compound  system  theory  remark  O 1s core-level shift (CLS) from the mean O binding energy in the pristine film [eV]
a-InGaZnO4 model prepared by cooling at 270 K/ps  O atom (neighbours Ga at 1.87 Å (which has 4 O), Zn at 2.01 Å (4 O), Zn at 2.08 Å (4 O), In at 2.30 Å (6 O)), melt-quench model no. 5, without defects  HSE06 ΔSCF on r²SCAN geometries  not checked against measurements; a learned potential made the glass  0.57